{"formula": "zinc phosphide Zn2P", "sg": "Fm-3m, No. 225", "xc": "HSE06", "density of states within about 0.2 eV of the Fermi level [states/eV per atom]": 0.498, "mean Fermi velocity [10⁵ m/s]": 8.187}